r2SCAN+rVV10 gives a neutral S atom on Si's site in biaxially strained (+3.0%) clean Si(001)-(2×1) (A = 2.51 nm² per surface cell) (remark: a bare dimer is flat rather than buckled in some state; on this stretched face a flat dimer may be lower; the dopant has lost some of that site's bonds; the reference's carrier lies at the surface, so it depends on that one's depth) a mean length of the S atom's bonds to the host (in the ninth atomic layer) of 2.38 Å.